First-principles data

interstitial Si near the interface of SiO2 on Si3N4, 6.6 Å into the amorphous Si3N4 from interface 2, bonded to 4 N at charge +4, bonded to 1 H + 2 N + 1 Si at charge -2
functional: HSE06
remark: one site in one model; its rebonding leaves an atom further out short of a bond; the defect moves or rebonds away from this site; not converged with the cell's size; this method missed its lab check
Fermi level above the amorphous Si3N4 VBM at which charge states +2 and 0 have equal formation energy: 1.92 eV
trap depth below the conduction band of amorphous Si3N4, +2/0 transition: 2.52 eV
Fermi level above the amorphous SiO2 VBM at which charge states +2 and 0 have equal formation energy: 4.26 eV
trap depth below the conduction band of amorphous SiO2, +2/0 transition: 3.21 eV